Calculated properties

Calculations on an O atom (neighbours Ga at 1.98 Å (which has 5 O), Zn at 2.01 Å (3 O), In at 2.23 Å (6 O), In at 2.23 Å (6 O); 3.23 Å from the defect) at an O vacancy (charge +1; the missing O was bonded to 1 Ga and 3 Zn; nearest metals Zn at 1.8 Å, Zn at 1.9 Å, Zn at 2.6 Å, Ga at 3.0 Å and In at 3.4 Å) in am-InGaZnO4 with LAK on r2SCAN geometries (remark: not checked against measurements; a learned potential made the glass; this form is never the stable one in HSE06) yield a ¹⁷O isotropic hyperfine coupling constant of -21.0 MHz, an oxygen-17 principal hyperfine parameter A of smallest magnitude of -14.1 MHz, a ¹⁷O hyperfine coupling A_yy (intermediate-magnitude principal value) of -14.3 MHz and a largest-magnitude principal component of the oxygen-17 hyperfine interaction of -34.6 MHz.